Computed values

formula; space group; method; transverse sound velocity vt of the polycrystalline aggregate [km s⁻¹]; θD from the mean sound velocity [K]
monoclinic Cd5 S8 Zn3; Cm; Stillinger-Weber (force field); 2.751; 321.7
orthorhombic Co1 Mn1 Ni5 Pd1; Amm2; PET-OMat-S (machine-learned potential); 2.812; 413.5
monoclinic Ge1 S4 Sc6 Sn1; C2/m; PET-OMat-S (machine-learned potential); 2.821; 350.2
ZnGeSbP; I212121; r²SCAN; 2.816; 322.8
monoclinic Ca5 Ga4 P8 Sr1; C2; MACE-MPA-0+D3(BJ) (machine-learned potential); 3.091; 364.9
monoclinic Lu4 O7 S1; Cm; GGA-PBEsol; 2.400; 339.9
Ag2HgSiOTeSe2; Cm; SevenNet-0 (machine-learned potential); 1.210; 137.2
rhombohedral Cr9 Mo2 W2; R3m; PET-OMat-S (machine-learned potential); 2.579; 367.5
monoclinic Ag3 Ca4 Pd1 Zn2; C2; PET-OMat-S (machine-learned potential); 1.852; 215.3
monoclinic Fe1 Ge1 Sc1 Si1 Zr1; Cm; MACE-MPA-0 (machine-learned potential); 3.455; 449.1
orthorhombic Hf1 S4 Sr2; Pbam; GGA-PBEsol; 2.566; 294.4
AgAuNi6In2; Cm; SevenNet-0 (machine-learned potential); 1.623; 225.6
monoclinic Ba1 S2 Se2 Sr5 Te2; Pm; SevenNet-0 (machine-learned potential); 2.151; 221.2
rhombohedral Al3 Co2; R-3m; GGA-PBEsol; 3.590; 510.6
Co2PtNi9; P-3m1; EAM (force field); 2.714; 406.1
monoclinic Cu2 In2 S4 Se1 Zn1; Cm; GGA-PBEsol; 2.327; 281.4
trigonal Gd1 La2 O3; P-3m1; r²SCAN; 2.958; 387.3
Mg8Si3GeO16; Pm; SevenNet-0 (machine-learned potential); 4.480; 669.1
orthorhombic Bi1 Ca2 F2 Sb1 Se4; Imma; SevenNet-l3i5+D3(BJ) (machine-learned potential); 1.857; 219.3
Fe3SnGe; R-3m; GGA-PBEsol; 2.950; 401.6
orthorhombic As1 Ge1 Mg1 P1; I212121; GGA-PBEsol; 2.753; 321.0
monoclinic Ba1 Co1 O8 S1 Se1; Cm; PET-OMat-S (machine-learned potential); 2.264; 303.6
monoclinic Co16 Nb1 Ti1; C2/m; MACE-MPA-0 (machine-learned potential); 3.208; 472.4
Sc6TeSe; Amm2; r²SCAN; 3.029; 355.2